First-principles data

According to PET-OMAD-S (machine-learned potential), AlInGa2S6 (R3) has a volume of 19 Å³ per atom.